{"compound": "Pd2Si", "space_group": "P-62m", "system": "Fe2P-type structure, in shear on (01-10) along [0001], other stresses relaxed", "method": "RPBE", "remark": "past the first instability in r2SCAN", "true (Cauchy) shear stress when sheared by 18.4% [GPa]": 9.55, "true (Cauchy) shear stress when sheared by 19.2% [GPa]": 7.08, "true (Cauchy) shear stress when sheared by 21% [GPa]": 4.35}
{"compound": "PdSi (palladium monosilicide)", "space_group": "No. 62", "system": "MnP-type structure, axes b < a < c, in shear on (010) along [100], other stresses relaxed", "method": "r2SCAN meta-GGA", "true (Cauchy) shear stress when sheared by 21% [GPa]": 8.99, "true (Cauchy) shear stress when sheared by 24.5% [GPa]": 8.89, "true (Cauchy) shear stress when sheared by 28% [GPa]": 8.52}